DFT results

Calculations on a bilayer of MoSiGeN4 (N-Si-N-Mo-N-Ge-N from the bottom) on MoSi2N4 in AbBcBbA AbBcBbA stacking (stacking notation starts at the bottom, capitals mark anions, common in-plane lattice imposed on the layers) with HSE06-D3(BJ) on r²SCAN+rVV10 geometries (remark: not checked against measurements; sensitive to the layer spacing, which this method didn't relax) yield a total energy relative to AbBcBbA BcCaCcB stacking of 92.16 meV per unit cell.